Calculated properties

| formula | theory | remark | result |
|---|---|---|---|
| melt-quenched amorphous Si0.38Hf0.36La0.26O1.87 | r²SCAN+rVV10 | a learned potential made the glass; this method failed its lab check; its conductivities tend to be low | κAF at 100 K 0.333 W/m-K; κAF at 150 K 0.440 W/m-K; κAF at 200 K 0.516 W/m-K; κAF at 250 K 0.571 W/m-K; κAF at 400 K 0.664 W/m-K; κAF at 500 K 0.696 W/m-K |
| amorphous Si80Na15Zn5 oxide | r²SCAN+rVV10 | a learned potential made the glass; this method failed its lab check; its conductivities tend to be low | κAF at 600 K 1.05 W/m-K |
| amorphous Ta61Ti26La13 oxide | r²SCAN+rVV10 | a learned potential made the glass; this method failed its lab check; its conductivities tend to be low | κAF at 100 K 0.365 W/m-K; κAF at 150 K 0.496 W/m-K; κAF at 200 K 0.593 W/m-K; κAF at 250 K 0.664 W/m-K; κAF at 400 K 0.785 W/m-K; κAF at 500 K 0.824 W/m-K |
| amorphous Ta93Si7 oxide | r²SCAN+rVV10 | a learned potential made the glass; this method failed its lab check; its conductivities tend to be low | κAF at 600 K 0.736 W/m-K |
| amorphous Zn64Ga36 oxide | r²SCAN+rVV10 | a learned potential made the glass; this method failed its lab check; its conductivities tend to be low | κAF at 100 K 0.484 W/m-K; κAF at 150 K 0.619 W/m-K; κAF at 200 K 0.708 W/m-K; κAF at 250 K 0.767 W/m-K; κAF at 400 K 0.858 W/m-K; κAF at 500 K 0.885 W/m-K |
| melt-quenched amorphous Si0.84Al0.16O1.92 | r²SCAN+rVV10 | a learned potential made the glass; this method failed its lab check; its conductivities tend to be low | κAF at 600 K 1.14 W/m-K |
| melt-quenched amorphous Ti0.59Al0.18Zr0.18Si0.05O1.91 | r²SCAN+rVV10 | a learned potential made the glass; this method failed its lab check; its conductivities tend to be low | κAF at 600 K 1.36 W/m-K |
| melt-quenched amorphous Ta0.71Y0.29O2.21 | r²SCAN+rVV10 | a learned potential made the glass; this method failed its lab check; its conductivities tend to be low | κAF at 100 K 0.370 W/m-K; κAF at 150 K 0.499 W/m-K; κAF at 200 K 0.591 W/m-K; κAF at 250 K 0.658 W/m-K; κAF at 400 K 0.769 W/m-K; κAF at 500 K 0.806 W/m-K |